r²SCAN+rVV10 predicts that an unsupported (001) nanosheet comprising 6 cationic layers of orthorhombic Pca21-HfO2 (1 NH3 added per 26 Å² cell on each of the two surfaces, polar c axis, (+) and (−) faces those of the as-cut slab) (remark: not checked against measurements; the film left that phase as it relaxed, and what it became depends on the search) has an excess normal force per unit width per face along the 5.01 Å cell edge (positive in tension) of -8.25 N/m, an excess stress per surface transverse to the 5.01 Å cell edge (positive values tensile) of -5.97 N/m and a magnitude of the excess shear stress per face along the 5.01 Å cell edge of 0.39 N/m.